Computed values

crystal	space group	functional	states at the Fermi level [per eV per atom]
FeCoAlB2	Amm2	r2SCAN meta-GGA	0.43